With r²SCAN, we obtain for NbZrSrKO₆ in P4/nmm, #129 (+1.5% equibiaxial strain in (001)) an ε⊥ (normal to the (001) plane) of -0.630 %.
With GGA-PBEsol, we obtain for CdMnBa₂O₄ in P4/mmm, #123 (+2.4% equibiaxial strain in (001)) an ε⊥ (normal to the (001) plane) of -1.998 %.
With GGA-PBEsol, we obtain for Al₃GaEu in I4̄m2, #119 (-2% equibiaxial strain in (001)) an ε⊥ (normal to the (001) plane) of 1.679 %.
With GGA-PBE, we obtain for ZnPtY₂ in P4/mmm, #123 (-0.5% equibiaxial strain in (001)) an ε⊥ (normal to the (001) plane) of 0.525 %.
Calculations on Mo₂WTa₂ in I4mm, #107 (-1.5% equibiaxial strain in (001)) with GGA-PBEsol yield an ε⊥ (normal to the (001) plane) of 1.214 %.
Calculations on Sn₅MgO₆ in P4mm, #99 (-1.2% equibiaxial strain in (001)) with PBE+D3(BJ) yield an ε⊥ (normal to the (001) plane) of 1.192 %.
With PBE+D3(BJ), we obtain for barium tetrafluorostannate in P4/nmm, #129 (-2.4% equibiaxial strain in (001)) an ε⊥ (normal to the (001) plane) of 3.079 %.
With GGA-PBE, we obtain for manganese gallium selenide in I4̄2m, #121 (-0.8% equibiaxial strain in (001)) an ε⊥ (normal to the (001) plane) of 0.762 %.
Calculations on HfGeTi₂O₈ in Pmm2, #25 (-2% equibiaxial strain in (001)) with r2SCAN+rVV10 yield an ε⊥ (normal to the (001) plane) of 3.755 %.
Calculations on Pd₂PtFe₉ in P4/mmm, #123 (-1% equibiaxial strain in (001)) with GGA-PBEsol yield an ε⊥ (normal to the (001) plane) of 1.685 %.
Calculations on Fe₆GeSi in P4/mmm, #123 (+2% equibiaxial strain in (001)) with GGA-PBE yield an ε⊥ (normal to the (001) plane) of -3.237 %.
Calculations on Mg2SO in P4/mmm (+0.5% biaxial strain in the (001) plane) with GGA-PBEsol yield an ε⊥ (normal to the (001) plane) of -0.255 %.
With GGA-PBEsol, we obtain for calcium lanthanum sulfide in I4̄2d, #122 (+1% equibiaxial strain in (001)) an ε⊥ (normal to the (001) plane) of -0.654 %.
Calculations on TiWO4 in I-4m2 (-0.75% biaxial strain in the (001) plane) with r²SCAN yield an ε⊥ (normal to the (001) plane) of 0.319 %.
With GGA-PBE, we obtain for NbZrHfN₃ in Imm2, #44 (-0.8% equibiaxial strain in (001)) an ε⊥ (normal to the (001) plane) of 0.704 %.
With GGA-PBEsol, we obtain for CrTi3ZrN5 in I4mm (-0.8% biaxial strain in the (001) plane) an ε⊥ (normal to the (001) plane) of 0.350 %.